Computed values

Calculations on Sc2S in P-3m1 (on the lattice of Sc2Se) with GGA-PBEsol yield a resistivity from phonons at 300 K (in the basal plane) of 60.26 μΩ cm, a resistivity from phonons at 300 K (along c) of 54.27 μΩ cm, an electron-phonon coupling constant λ of 0.280 and an electrons' mean free path at 300 K of 3.602 nm.
With r²SCAN, we obtain for Cd2STe in I41/amd a density of states within about 0.4 eV of the Fermi level of 0.231 states/eV per atom and a highest zone-centre vibration of the computed cell of 254.9 cm⁻¹.
Calculations on FeSi2 in Fm-3m (+3.6% biaxial strain in the (001) plane, other dimensions held) with PET-OMat-S (machine-learned potential) (remark: without LO-TO splitting) yield a highest zone-center phonon frequency of 279 cm⁻¹.
Calculations on LiSrBi in P6_3/mmc with r²SCAN yield a hole mass (harmonic mean over directions) of 0.164 m_e and a median energy of the optical transitions of 3.160 eV.
With PET-MAD-S 1.6 (machine-learned potential), we obtain for Zr2CuAl in I4/mmm a bulk modulus of 105 GPa.
With r²SCAN, we obtain for VCu2Zn in P4/mmm a resistivity times mean free path, ρλ (in the basal plane) of 5.623 10⁻¹⁶ Ω m² and a resistivity times mean free path, ρλ (along c) of 11.93 10⁻¹⁶ Ω m².
With GGA-PBEsol, we obtain for ScO2 in P-1 a volume of 10.8 Å³ per atom.
With DFT-LDA, we obtain for Ba2AgP in R-3m an elastic constant C13 of 22.80 GPa, an elastic constant C33 of 35.31 GPa, an elastic constant C44 of 20.27 GPa, a Poisson's ratio (Hill average) of 0.294, a longitudinal speed of sound in a polycrystal of 3.090 km/s and a transverse speed of sound in a polycrystal of 1.669 km/s.